PET-OMat-S (machine-learned potential) gives Ta2Cr2AlC3 (P63/mmc) a volume of 11.5 Å³/atom.